Computed values

Boltzmann equation in r2SCAN+U run on α-FeSO4 (Cmcm) finished: relative contribution of phonon coherences to the lattice thermal conductivity at 300 K (BTE, r2SCAN+U) = 5.03 %, mean phonon Γ/ω at 300 K (r2SCAN+U BTE) = 2.12 %
r2SCAN run on yttrium cobalt carbide (YCoC2) (Amm2) finished: cell volume per atom = 11.9 Å³/atom
optB86b-vdW run on lead telluride (PbTe2) (R-3m) finished: formation energy = -0.02 eV per atom
the Boltzmann equation for a metal (r2SCAN, scaled by Ziman's formula, with PBEsol's spin-orbit correction) run on Y2C2Te (C2/c) finished: Ziman resistivity ρe-ph at T = 77 K (r²SCAN plus SOC correction, if any) = 35.92 uOhm cm